With HSE06 hybrid DFT, we obtain for O-deficient site (V_O) with added H close to the a-La2O3/a-SiO2 interface (1.6 Å into the amorphous SiO2 from interface 1) (remark: one site in one model; the defect moves or rebonds away from this site; the passivant doesn't stay bonded at the defect; an unsure charge correction; its depth differs with its charge; not checked against measurements) a binding energy (positive if bound) relative to interstitial H 3.5 Å into the amorphous SiO2 (Fermi level at the VBM of amorphous La2O3) of 0.88 eV.